* Ru(C6H6)(chd) adsorbed on Al-terminated RuAl(100) precovered with 6.2 CH3 per nm², 1.61 nm² cell, chd: 1,3-cyclohexadiene: rev-vdW-DF2 length of the longest Ru-C bond within the adsorbed species 2.25 Å, longest C–C bond in the adsorbed species 1.53 Å